compound, case, theory, remark, quadrupole coupling C_Q of ¹⁷O [MHz]
amorphous InGaZnO4 of low density (5.24 g/cm³), "O atom (bonded to 2 Ga and 1 Zn; 2.97 Å from the defect) at an O vacancy (charge +2; the missing O was bonded to 2 Ga and 2 Zn; nearest metals Zn at 1.8 Å, Zn at 2.5 Å, Ga at 2.5 Å, Ga at 2.6 Å and Zn at 3.5 Å)", HSE06 on r²SCAN geometries, "such values missed their lab check; a learned potential made the glass; includes a lasting rearrangement of the glass; the sign means little, as η is near 1", 5.07